We ran LDA on the (10-10) facet of YSc$_{2}$S$_{3}$ in P-3m1 (9.6 Å slab) (remark: doubtful: it includes the strain energy of another functional's geometry) and found that its surface energy is 1.54 J/m2.
We ran r²SCAN on a S_N center (site 2 of 2) in triclinic Ta2WCN2 in P1 (sublattice concentration 1/12) and found that its density of states within about 0.4 eV of the Fermi level is 0.192 states/eV per atom.
We ran LDA on a neutral Mn-on-Ag antisite in AgMnSe2 in P-3m1 (36-atom cell, from the pure elements) (remark: doubtful: it includes the strain energy of another functional's geometry) and found that its formation energy is -0.05 eV.
We ran LDA on the Si$_{\mathrm{P}}$ defect (site 1 of 8) in Ga$_{5}$Al$_{3}$P$_{8}$ in Pm (1/16 substitution) (remark: doubtful) and found that its net spin moment of the cell is 0.457 μB and its largest spin moment on one atom is 0.062 μB.